Simulation summary

crystal; case; functional; remark; solution energy at the saddle point of the lowest-barrier hop, relative to bulk Ni [eV]
excess Ni atom in non-crystalline Ni₆₀Nb₄₀; inserted into the largest voids, then relaxed, average over sites; RPBE on r2SCAN geometries; "not checked against measurements; a learned potential made the glass; other atoms move most in some hops"; 1.31